Computed values

amorphous In-Ga-Zn oxide (In:Ga:Zn = 1:2:1), Ga atom (bonded to 5 O; 3.82 Å from the defect) at interstitial H (charge +1; as a hydroxyl; nearest metals Ga at 2.4 Å, Ga at 2.4 Å, Ga at 2.7 Å, Ga at 2.8 Å and Ga at 3.2 Å) by r²SCAN (remark: such values missed their lab check; a learned potential made the glass; includes a lasting rearrangement of the glass) => NQCC C_Q for Ga-71 16.5 MHz, asymmetry parameter η of the electric field gradient tensor 0.78
clean copper (111) surface, ordered monolayer of the thiol C6H6S (R-SH → RS* + ½ H2, R = phenyl), 1-molecule cell, 3.64 molecules/nm² by optB88-vdW on rev-vdW-DF2 geometries (remark: this kind of calculation missed its lab check; without the metal adatoms that real thiolates bind; such changes were mostly too negative; noisy by about 0.05 eV) => work function change upon coating -0.92 eV
β-Si3N4(0001) with 6.0 NH2 and 6.0 NH per nm², gain peak (mostly the N-H stretch of hydrogen-bonded NH2 bonded to two Si) in the infrared difference spectrum (after less before, reacting groups only, field normal to the surface, 20 cm-1 line width) of the step N-H* + MoF6 → N-MoF5* + HF, 1.5 nm² cell by r²SCAN+rVV10 (remark: not checked against measurements; the product may have lower forms) => IR intensity gain per cell, expressed as a single line of equal peak height 140 km/mol
hydroxylated MgO(111), with 13.1 bridging OH per nm², band of the symmetric Mo-O stretch of O bonded to Mo (one mode per cell) at the reacting site after the step O-H* + MoO2Cl2 → O-MoO2Cl* + HCl, computational cell 0.9 nm² in area by GGA-PBEsol (remark: not checked against measurements; the product may have lower forms) => I$_{IR}$ per cell (E ⊥ surface) 19 km/mol
amorphous HfO$_2$ surface bearing 6.7 OH groups per nm², reaction C4H10O3P* + H2 → BuPO3H2 + H* at a full inhibitor layer of butylphosphonic acid (bound by BuPO3H2 + OH* → PC4H10O3* + H2O; 3.3 per nm²), 1.19 nm² of surface per supercell by ωB97M-V//r²SCAN+rVV10 (remark: r2SCAN+rVV10 missed its lab check on layers' densities and losses; one patch of a glass that a learned potential made) => surface reaction barrier starting from the adsorbed state 1.82 eV, transition-state energy relative to the separated reactants 1.79 eV, ΔE$_{rxn}$ (separated reactants → separated products) 3.80 eV
single Nb adatom on a free-standing pristine 1H-MoSe$_2$ monolayer by RPBE on r²SCAN+rVV10 geometries (remark: not checked against measurements; a trap on the path costs more to leave; assumes that the spin changes freely) => barrier to cross the sheet from its landing position 0.56 eV
the gas-phase dissociative ionization e⁻ + NsBu2 → CH3CHNCH(CH3)CH2CH3⁺ + C2H5 + 2 e⁻, parent molecule: di-sec-butylaminyl radical by r²SCAN-D4//ωB97X-D3(BJ) (remark: not checked against measurements) => reaction threshold energy from thermochemistry at 0 K 8.83 eV
amorphous ternary oxide containing indium and gallium in a mole ratio of 3 to 1, O atom (bonded to 3 In; 3.97 Å from the defect) at an O vacancy (charge +2; the missing O was bonded to 4 In and 1 Ga; nearest metals Ga at 2.2 Å, In at 2.2 Å, In at 2.4 Å, In at 2.5 Å and In at 2.6 Å) by HSE06 on r²SCAN geometries (remark: such values missed their lab check; a learned potential made the glass; includes a lasting rearrangement of the glass) => ¹⁷O NMR quadrupolar coupling parameter C_Q 5.91 MHz
second intermediate in the aqueous cleavage of the Si-N bond of Si(NHSiH3)2F-NHSiH3 (a cluster model of silicon nitride) by NH2OH (by its O), 3 further explicit waters, etchant at 1 mol/L, associative path; at this point: adduct by ωB97M-V/SMD//B3LYP-D4 => WBI of the Si–N bond to the leaving group 0.79, IAO atomic charge at the Si centre 1.78 e, charge of the departing N atom in the intrinsic atomic orbital basis -1.16 e, WBI of the newly formed Si–O bond 0.54
the reaction IrCp(CO)2* + H* → Ir(CO)2* + CpH* on Si-terminated IrSi(011) (axes b < a < c) by RPBE//rev-vdW-DF2 (remark: this method puts whole depositions too far uphill) => reaction energy E$_{rxn}$, non-interacting separate adsorbates -1.61 eV
tetragonal germanium dioxide, Va$_{Ge}$–H$_{i}$ pair, charge -2, spin 1/2, about Cs symmetry, nucleus: H with 1 O at 0.98 Å, part of the defect, 2.95 Å from the atom with the most spin by HSE => ¹H HFC A$_{xx}$ (principal value of smallest magnitude) -2.12 MHz, middle principal ¹H HFC value by magnitude -2.79 MHz, largest-magnitude eigenvalue of A(¹H) 4.98 MHz
elementary step cyclo[CCCH$_2$CHCCHCHCH$_2$]* + O* -> cyclo[CCCH$_2$CHCCCHCH$_2$]* + OH* on the Rh(211) surface by harmonic transition-state theory on optB88-vdW//rev-vdW-DF2 (remark: the same calculation in rev-vdW-DF2 missed its lab check on barriers) => log10 of the forward rate constant in s⁻¹ at 200 °C, per site at unit coverages 0.4, log10 of the forward rate constant in s⁻¹ at 300 °C, per site at unit coverages 2.6, log10 of the forward rate constant in s⁻¹ at 400 °C, per site at unit coverages 4.2, lg(k$_{rev}$/s⁻¹) at 300 °C, site-normalised, unit coverages -1.1
NiAl(110) + 4.3 S/nm² (adsorbed on the bare surface), reaction S(g) → S(surface), periodic surface cell, 0.92 nm² in area by rev-vdW-DF2//r²SCAN+rVV10 (remark: r2SCAN+rVV10 missed its lab check) => coverage-averaged reaction energy, 0 → this coverage -4.87 eV
reaction SiCl3N(CH3)2* → N(CH3)2* + SiCl3* on Si/Ti-terminated C54-TiSi2(131) (axes a < b < c) by r²SCAN+rVV10//rev-vdW-DF2 (remark: the same calculation in rev-vdW-DF2 missed its lab check; only an estimate, as no saddle converged; further bonds break past the saddle) => forward barrier E$_a$,fwd, referenced to the adsorbed reactant 1.09 eV, transition-state energy referenced to the vapor-phase reactant -0.18 eV
InGaZnO4 in P2/m, interstitial H, with its cations ordered, in its lowest form at each charge by HSE (remark: not checked against measurements) => change in defect formation energy at -1.5% volumetric strain under hydrostatic deformation, charge state +1, Fermi level at the VBM 98 meV, change in defect formation energy at +1.5% volumetric strain under hydrostatic deformation, charge state +1, Fermi level at the VBM -94 meV, formation energy at -2% (001) biaxial strain relative to the unstrained crystal, charge state +1, Fermi level at the valence band maximum -102 meV, formation energy at +2% (001) biaxial strain relative to the unstrained crystal, charge state +1, Fermi level at the valence band maximum 133 meV, ΔE$_f$ (q = +1, E$_F$ = E$_{VBM}$) at -1% strain under uniaxial stress along [100] -2 meV, ΔE$_f$ (q = +1, E$_F$ = E$_{VBM}$) at +1% strain under uniaxial stress along [100] 0 meV
germanium in Fd$\bar{3}$m, Pd occupying an interstitial site at a (111) extrinsic fault, charge state 0 by PBEsol on rescaled r²SCAN geometries (VASP) (remark: not checked against measurements) => minimum segregation energy over sites in or beside the fault (negative for attraction) -0.072 eV
a-InGaZnO (In:Ga:Zn = 1:1:2), Ga atom (bonded to 4 O; 3.60 Å from the defect) at interstitial H (charge +1; as a hydroxyl; nearest metals Ga at 2.3 Å, Zn at 2.4 Å, Ga at 2.7 Å, Zn at 2.9 Å and Ga at 3.6 Å) by r²SCAN (remark: such values missed their lab check; a learned potential made the glass) => NQCC C_Q for Ga-71 -16.1 MHz, asymmetry parameter η of the electric field gradient tensor 0.84
R-type 2L-WSe$_2$ in a sliding-induced stacking transition from AbA BcB to AbA CaC, with -1% biaxial strain applied, stacking notation starts at the bottom, capitals mark anions by rev-vdW-DF2 (remark: not checked against measurements; sensitive to the choice of valence shells) => interlayer binding energy E$_b$ 22.43 meV Å⁻², E$_{barrier}$ for interlayer sliding 15.67 meV per unit cell, sliding barrier per area ΔE/A 1.696 meV Å⁻², τ$_{max}$ for interlayer sliding 455 MPa
MFM capacitor at V = 0 (film: Pca21 Hf$_{0.5}$Zr$_{0.5}$O$_2$ (001), both electrodes: TiN (111) with Ti termination), 8 cation planes thick, ordered alloy, rock-salt TiN strained to fit the film, abrupt single-domain model, polarization counted from cubic fluorite, polarized from bottom to top, with one O vacancy in the outermost layer at the bottom interface, one per 79 Å², neutral cell, planes counted from the interface that the polarization points away from by r²SCAN+rVV10 (remark: not checked against measurements; the film became distorted at an interface) => defect-induced Δ(E$_{band}$ − E$_F$) in cation plane 7 -0.01 eV, defect-induced Δ(E$_{band}$ − E$_F$) in cation plane 8 0.00 eV
surface reaction CH$_2$CH$_2$I* + O* ⟶ CH$_2$ICH* + OH* on the Mo(110) slab by r²SCAN+rVV10//rev-vdW-DF2 (remark: the same calculation in rev-vdW-DF2 missed its lab check; only an estimate, as no saddle converged; a reactant or product has no intact minimum) => activation barrier from reactants adsorbed at infinite separation 0.64 eV
bare TiN(100) slab, reaction MoO2Cl2 → MoO2Cl2* (between the inhibitors) at a full inhibitor layer of butyltrihydroxysilane (bound by Si(nBu)(OH)3 → SiC4H11O3* + ½ H2; 5.6 per nm²), less one molecule per cell,, 1.78 nm² surface unit cell, gas-phase pressure of 10 Pa by transition-state theory on optB88-vdW//r²SCAN+rVV10 (remark: not checked against measurements; from a constrained structure, not a true saddle; the top may be a constrained point on the way into the layer; with estimated vibrations) => log k (base 10, k in s⁻¹) for the surface reaction from the adsorbed state at 400 °C 9.2
gaseous InCl2(dmae)⁺, doublet, rearranged, cation of: dichloro(2-dimethylaminoethoxo)indium by ωB97X-D3(BJ) => Hirshfeld charge q(In) 0.75 e, lowest Hirshfeld partial charge on any Cl atom -0.19 e, most positive Hirshfeld charge on a single Cl atom -0.17 e, Hirshfeld spin population on the In atom 0.00, Hirshfeld spin on each Cl 0.00
non-crystalline In$_2$O$_3$, O atom (bonded to 4 In; 3.61 Å from the defect) at an O vacancy (charge +2; the missing O was bonded to 4 In; nearest metals In at 2.2 Å, In at 2.3 Å, In at 2.3 Å, In at 2.7 Å and In at 3.6 Å) by HSE06 on r²SCAN geometries (remark: such values missed their lab check; a learned potential made the glass; includes a lasting rearrangement of the glass) => ¹⁷O NMR quadrupolar coupling parameter C_Q 2.10 MHz
amorphous Al$_2$O$_3$ bearing 7.2 OH groups per square nanometer, N atom (in C6H19AlN3; bonded to H, 2 C and Al; donating an H bond to O) of reacted Al(NMe2)3 (turned into C6H19AlN3 (with H from the slab, on Al and O)), adsorbed at a surface density of 0.90 × 10¹⁴ per cm² by PBEsol ΔSCF on r²SCAN+rVV10 geometries (remark: not checked against measurements; one small patch, and a learned potential made the glass; the surface is metastable, as it has a lower form; other products may be lower) => N 1s BE shift referenced to N with 2 C and one Al as bonded neighbours in Al(NMe2)3 vapour 2.36 eV
Cd-doped layered hexagonal ZnO (16.7% of cation sites, layers held flat), relaxed lattice parameters and positions (zero stress), one Zn$_{40}$Cd$_8$O$_{48}$ SQS, no configurational averaging by GGA-PBEsol (remark: not checked against measurements) => energy relative to the wurtzite phase 115.3 meV per formula unit
gas-phase dissociative electron attachment e⁻ + SiH3(tBu) → SiH2(tBu)⁻ + H by ωB97M-V//ωB97X-D3(BJ) (remark: not checked against measurements) => reaction threshold energy from thermochemistry at 0 K 2.57 eV
gas-phase ion-pair dissociation e⁻ + HfOI → HfI⁺ + O⁻ + e⁻ by r²SCAN-D4//ωB97X-D3(BJ) (remark: not checked against measurements) => reaction threshold energy from thermochemistry at 0 K 13.17 eV
pristine Ru(0001), reaction [C2H5O]* + Hf(OtBu)4 → OtBu* + [C2H5O]Hf(OtBu)3 (Hf(OtBu)4 = tetrakis(tert-butoxo)hafnium) at a full inhibitor layer of ethanol (bound by EtOH → C2H5O* + ½ H2; 5.7 per nm²), 1.57 nm² surface unit cell, gas-phase pressure of 10 Pa by transition-state theory on r²SCAN+rVV10 (remark: not checked against measurements; from a constrained structure, not a true saddle; the final products' energy is unknown; with estimated vibrations) => log10 of the net turnover frequency in s⁻¹ at 150 °C, neglecting competing reactions -41.4, log10 of the net turnover frequency in s⁻¹ at 250 °C, neglecting competing reactions -34.5, log10 of the net turnover frequency in s⁻¹ at 350 °C, neglecting competing reactions -29.8
gas-phase dissociative ionization e⁻ + WEtF5 → WF5 + C2H5⁺ + 2 e⁻ by B2GP-PLYP-D3(BJ)//ωB97X-D3(BJ) (remark: not checked against measurements) => reaction threshold energy from thermochemistry at 0 K 10.07 eV
the aqueous equilibrium [Sr(H2PO4)(H2O)7]⁺ ⇌ [Sr(HPO4)(H2O)7] + H⁺, ligand, in any protonation state: phosphate by ωB97M-V/SMD//B3LYP-D4 with 12 explicit outer waters (remark: this method missed its lab check; the method's mean absolute error on like measurements is 1.6 log units) => negative base-10 logarithm of the acid dissociation constant at 25 °C 6.2, standard reaction Gibbs energy at 25 °C 35.6 kJ mol⁻¹
a-InGaZnO (In:Ga:Zn = 1:1:4), O atom (neighbours Ga at 1.80 Å (which has 4 O), Zn at 1.88 Å (4 O), Zn at 1.96 Å (4 O); 2.3 Å from the defect) at interstitial H (charge 0; as H on metal; nearest metals Zn at 1.8 Å, Zn at 2.1 Å, Ga at 2.4 Å, Zn at 2.4 Å and Zn at 2.9 Å) by LAK on r²SCAN geometries (remark: a learned potential made the glass; this form is never the stable one in HSE06) => Fermi contact coupling A$_{iso}$ of ¹⁷O -60.5 MHz, principal ¹⁷O HFCC (smallest in magnitude) -41.4 MHz, intermediate-magnitude principal value of the ¹⁷O hyperfine tensor -42.0 MHz, principal ¹⁷O HFCC (largest in magnitude) -98.1 MHz
wurtzite AlN doped with 16.7% Yb on the cation sites, zero external stress, random alloy modelled by one Al$_{40}$Yb$_8$N$_{48}$ SQS, no domain walls by HSE (remark: the same calculation in r2SCAN+rVV10 missed its lab check) => 33 component of the piezoelectric strain tensor d 10.1 pm/V, 31 component of the piezoelectric strain tensor d -4.1 pm/V, 15 component of the piezoelectric strain tensor d -3.3 pm/V, piezoelectric strain coefficient d33,f of a laterally clamped film, along c 6.57 pm/V